In2Ni3S2 in R-3m by r2SCAN -> phonon-limited resistivity at 300 K 25.3 μΩ cm
MgZnSi2O6 in C2/c by r2SCAN -> density-of-states mass of the electrons 0.48 mₑ, electron mass in the lightest direction 0.41 mₑ, electron mass in the heaviest direction 0.55 mₑ, electrons' distance to the next band at their edge 2.53 eV, density-of-states mass of the holes 10.83 mₑ, hole mass in the lightest direction 6.68 mₑ